compound  system  functional  remark  result
SiH2(NEt2)2 adsorbed on bare α-quartz SiO2(0001), closed by siloxane bridges  intact molecule, surface coverage 0.70 nm^-2  rev-vdW-DF2//r2SCAN+rVV10  not checked against measurements  ΔE_ads (negative means binding) -0.51 eV
CO adsorbed on a free monolayer of MoS2  coverage 0.72 per nm², intact  RPBE-D3//r2SCAN+rVV10  not checked against measurements  ΔE_ads (negative means binding) -0.13 eV
HCl/Mo(110)  -  r2SCAN+rVV10//rev-vdW-DF2  the same calculation in rev-vdW-DF2 missed its lab check; some starts fell apart, so it may be short-lived  binding energy to the surface (negative if bound) -0.43 eV
BCl3 adsorbed on bare β-Si3N4(0001)  coverage 0.67 per nm², intact  HSE06-D3//r2SCAN+rVV10  not checked against measurements; the surface is metastable, as it has a lower form; at best metastable, as a reacted form is lower in r2SCAN+rVV10  ΔE_ads (negative means binding) -2.06 eV
Zr(NMe2)4 adsorbed on bare Ta(110)  intact molecule, surface coverage 0.81 nm^-2  vdW-DF2  the same calculation in r2SCAN+rVV10 missed its lab check  ΔE_ads (negative means binding) -1.76 eV
CH3Cl/Rh(111)  -  RPBE//rev-vdW-DF2  the same calculation in rev-vdW-DF2 missed its lab check  binding energy to the surface (negative if bound) 0.07 eV; reaction energy to form it from the gases CH4, HCl and H2 1.01 eV
BH3 adsorbed on the clean α-Al2O3(0001) surface  intact molecule, surface coverage 0.73 nm^-2  HSE06-D3//r2SCAN+rVV10  not checked against measurements; counts from the monomer, though the vapour can be largely dimers  ΔE_ads (negative means binding) -1.99 eV
atomic N adsorbed on bare NiSi(010), in the setting Pnma, whose b is the shortest axis  coverage 0.89 per nm²  rev-vdW-DF2  not checked against measurements; the thin slab distorts; the surface is metastable, as it has a lower form  ΔE_ads (negative means binding) -6.22 eV; adsorption energy relative to ½ N2 -1.06 eV
BEt3 adsorbed on bare Cu(111)  intact molecule, surface coverage 1.14 nm^-2  vdW-DF2  the same calculation in r2SCAN+rVV10 missed its lab check  ΔE_ads (negative means binding) -0.59 eV
O2 adsorbed on a free monolayer of WSe2  coverage 0.66 per nm², intact  ωB97M-V//r2SCAN+rVV10  not checked against measurements  ΔE_ads (negative means binding) -0.11 eV
SiH3(NiPr2) adsorbed on hydroxylated rutile SnO2(110), with 4.7 terminal OH and 4.7 bridging OH per nm²  coverage 0.78 per nm², intact  r2SCAN+rVV10  not checked against measurements; depends on the slab's thickness; at best metastable, as a reacted form is lower in r2SCAN+rVV10  ΔE_ads (negative means binding) -0.63 eV
RuCp2 adsorbed on fluorinated wurtzite ZnO(10-10), with 11.9 F per nm²  intact molecule, surface coverage 0.75 nm^-2  ωB97M-V//r2SCAN+rVV10  not checked against measurements; the surface is metastable, as it has a lower form; a bond of the surface opens  ΔE_ads (negative means binding) -1.26 eV